Experimentally, ZnTe (F-43m) has an electron affinity of 3.5 eV (approximate value). When the zinc telluride (11$\bar{2}$0) surface (P6$_{4}$22, no. 181) (9.2 Å film) is calculated with DFT-PBEsol, the electron affinity is 4.17 eV.
When the (11-20) surface of In5NP3As (R3m) (4.1 Å film) is calculated with DFT (r2SCAN), the electron affinity is 3.66 eV.
When the (100) surface of K2NaScF6 (I4/m) (8.9 Å film) is calculated with r2SCAN+D3(BJ), the electron affinity is 1.55 eV.
We ran DFT-PBEsol on the (100) surface of Cs2UO4 (I4/mmm) (10.9 Å film) and found that its electron affinity is 2.37 eV.